| compound | symmetry | method | remark | E_f [eV atom⁻¹] |
|---|---|---|---|---|
| WReSe4 | P-6m2 | MACE-MPA-0 (machine-learned potential) | doubtful: it includes the strain energy of another functional's geometry | -0.30 |